With r2SCAN, we obtain for Eu4LuSn3S12 (space group Pmc21) an E_form of -1.56 eV per atom.
Calculations on Zr2PtGa3 (space group Fmmm, orthorhombic) with r2SCAN yield an E_form of -0.77 eV per atom.
With r2SCAN, we obtain for NbNi3P2 (space group Pm, monoclinic) an E_form of -0.69 eV per atom.
Calculations on (NH4)2Mn(H2P2O7)2·2H2O (space group P-1, triclinic) with r2SCAN+U+rVV10 yield an E_form of -1.54 eV per atom.
Calculations on TlO(OH) (space group Pmn21, orthorhombic) with r2SCAN yield an E_form of -0.89 eV per atom.
With r2SCAN, we obtain for CuAmS2 (space group P21/c, monoclinic) an E_form of -1.37 eV per atom.
Calculations on Nb3Ag2 (space group I4/mmm, tetragonal) with r2SCAN yield an E_form of 0.11 eV per atom.
Calculations on RbNp2S6 (space group Immm, orthorhombic) with r2SCAN+rVV10 yield an E_form of -1.56 eV per atom.
With r2SCAN, we obtain for SrLa2Ir (space group R-3m, rhombohedral) an E_form of -0.49 eV per atom.
With r2SCAN, we obtain for ZnGa8Al6 (space group P-3, trigonal) an E_form of 0.13 eV per atom.
Calculations on BaSnCl6 (space group Cc, monoclinic) with r2SCAN+rVV10 yield an E_form of -1.88 eV per atom.
With r2SCAN+U, we obtain for LiMoP2O7 (space group P21) an E_form of -2.46 eV per atom.
With r2SCAN, we obtain for CaIr4Ge2 (space group P42/mnm, tetragonal) an E_form of -0.48 eV per atom.
With r2SCAN+rVV10, we obtain for Ba2CuAgN (space group P21/m) an E_form of -0.34 eV per atom.
With r2SCAN, we obtain for CeNp3S4 (space group Cmmm) an E_form of -2.14 eV per atom.
With r2SCAN, we obtain for BaPdAl4 (space group Pmma, orthorhombic) an E_form of -0.49 eV per atom.
With r2SCAN+U, we obtain for ZnNiMoO(PO4)2 (space group Pnma) an E_form of -2.09 eV per atom.
With r2SCAN+U+rVV10, we obtain for RbNiCrCl6 (space group P312, trigonal) an E_form of -1.48 eV per atom.
Calculations on Cu4ScSe4 (space group I-42m, tetragonal) with r2SCAN yield an E_form of -0.60 eV per atom.
With r2SCAN, we obtain for La2Cu4GaAl (space group P-3m1, trigonal) an E_form of -0.34 eV per atom.
Calculations on Li4GdSbO6 (space group C2, monoclinic) with r2SCAN yield an E_form of -2.32 eV per atom.
With r2SCAN+rVV10, we obtain for C9H12N4O2S (space group C2/m, monoclinic) an E_form of -0.23 eV per atom.
Calculations on Tl3NpSb2Se6 (space group C2/m) with r2SCAN+rVV10 yield an E_form of -0.71 eV per atom.
Calculations on Ba2Au6GaAl (space group C2/m, monoclinic) with r2SCAN yield an E_form of -0.63 eV per atom.